DFT results

| Formula | Symmetry | Functional | Formation energy from the elements [eV/atom] |
|---|---|---|---|
| CdGaAsS | R3m | HSE06 | -0.60 |
| Ca4Au | C2/m | r²SCAN | -0.39 |